Si4Ge2SnC in Cm | r2SCAN | average bond length from Sn to its 4 closest atoms 2.526 Å | average bond length from C to its 4 closest atoms 2.079 Å
monoclinic PbSnGe3Si3 in Pm, #6 | r2SCAN | average bond length from Sn to its 4 closest atoms 2.594 Å | average bond length from Pb to its 4 closest atoms 2.630 Å
Be2SnGeP2As2 in C2 | HSE06 | average bond length from Sn to its 4 closest atoms 2.538 Å | average bond length from Ge to its 4 closest atoms 2.398 Å
triclinic ordered Si0.5Sn0.125Ge0.375 in P1, #1 | HSE06 | average bond length from Sn to its 4 closest atoms 2.586 Å